Computed values

crystal	case	theory	remark	transition level above valence band of amorphous In2O3 (+2/+1) [eV]
missing In atom with H added, near the boundary of amorphous HfO2 on amorphous In2O3	depth in a-In2O3 = 3.0 Å, relative to interface 1	TASK	one site in one model; a metastable level in HSE06; the glass itself may hold the carrier; includes a wider rearrangement of the stack; its depth differs with its charge; the same calculation in HSE06 missed its lab check	0.99